formula, space group, case, method, result
tetragonal Ca2Ir4ZnP3, "P-4m2, tetragonal", "neutral vacant Ir site (VIr) (site 2 of 3), 30-atom supercell", PBEsol, density of states within about 0.4 eV of the Fermi energy 0.426 states/eV per atom
CaSn2S3, I4/mmm, "(110) surface, 11.4 Å film", optB88-vdW, theoretical band gap Eg 1.43 eV
Ag2RhCl6, R-3, -, HSE06+D3(BJ), theoretical band gap Eg 0.00 eV
orthorhombic Co2NiCuAl4, "Amm2, orthorhombic", "neutral vacant Al site (VAl) (site 1 of 2), 32-atom supercell", r2SCAN, average outward relaxation of the first-neighbor shell around the defect -0.186 Å; largest displacement of a host atom 2.281 Å